Calculated properties

Crystal  Symmetry  System  Functional  Remark  Result
AcRhH₆  No. 166  (0001) plane strained biaxially by -1%  r²SCAN  -  strain energy 0.931 meV atom⁻¹; direction-averaged in-plane stress σ_ip (positive for tension) -1.495 GPa
Hf₄Ta₂Nb₂Si₃Ge  No. 5  -  PBEsol  doubtful: it relaxed to a cell whose proportions differ from the given one's by over 8%  volume per atom 17.5 Å3/atom